Calculated properties

crystal & space group & method & states at the Fermi level [per eV per atom] \\
\hline
La$_{2}$CoPtN & #123 & r2SCAN & 0.33 \\
Lu2OsAg & Fm-3m & r2SCAN & 0.52 \\
Y3Ir2 & R-3c & r2SCAN & 0.50 \\
CuNi2Fe3(PO4)6 & R3 & r2SCAN+U & 0.37 \\
Zr$_{2}$CoNi$_{9}$ & #123 & r2SCAN & 0.74 \\
Sr$_{2}$CaReO$_{6}$ & #14 & r2SCAN & 0.12 \\
SrAg$_{2}$Ge$_{2}$ & #139 & r2SCAN & 0.29 \\
BaCaCuSi3 & Fmmm & r2SCAN & 0.17 \\
W$_{2}$Cu$_{3}$Ga$_{8}$ & #220 & r2SCAN & 0.23 \\
Ag$_{4}$Zn$_{4}$Al & #139 & r2SCAN & 0.20 \\
HfNiPtZn & #119 & r2SCAN & 0.31 \\
Y$_{3}$Ir$_{2}$PdIn$_{3}$ & #189 & r2SCAN & 0.59 \\
LaYNi$_{4}$Sn$_{2}$ & #187 & r2SCAN & 0.68 \\
Ti$_{3}$TaC$_{2}$As$_{2}$ & #156 & r2SCAN & 0.48 \\
Sc$_{4}$RuCu$_{3}$ & #123 & r2SCAN & 0.64 \\
La$_{6}$RhIr$_{2}$Pt & #146 & r2SCAN & 0.65 \\
Y$_{3}$TiFe$_{8}$ & #160 & r2SCAN & 0.47 \\
Y$_{2}$Pd$_{2}$Cu & #12 & r2SCAN & 0.51 \\
Zr5C4N & Immm & r2SCAN & 0.16 \\
AgFe2I6Cl2 & P-3 & r2SCAN+U+rVV10 & 0.40 \\
La2Ir2Pt2P3 & I-4m2 & r2SCAN & 0.43 \\
Ca4BiAs2 & I-42d & r2SCAN+rVV10 & 0.68 \\
La$_{2}$MnPt$_{3}$Ge$_{4}$ & #115 & r2SCAN & 0.41 \\
Ti$_{3}$Ru$_{4}$Al & #139 & r2SCAN & 0.33 \\
Ag$_{3}$F & #11 & r2SCAN & 0.17 \\
Ce$_{2}$Pb$_{3}$Bi$_{3}$ & #47 & r2SCAN+rVV10 & 0.73 \\
CoNiCuGe$_{2}$ & #51 & r2SCAN & 0.41 \\
Au$_{2}$Se & #129 & r2SCAN+rVV10 & 0.004 \\
Ba4IrSn & C2/c & r2SCAN & 0.40 \\
Ca$_{3}$Au$_{8}$In & #160 & r2SCAN & 0.42 \\
V$_{3}$Ir$_{3}$Pt$_{2}$ & #71 & r2SCAN & 0.66 \\
NpMn$_{2}$Si$_{2}$ & #139 & r2SCAN & 0.28 \\